According to r2SCAN+rVV10 with HSE06 band edges, the Ti₅Al₂C₃(0001)/AgInSe₂(103) interface (remark: this method failed a lab check: a barrier's change between two metals on one substrate) has an electron injection barrier of -0.15 eV and a hole injection barrier of 1.03 eV.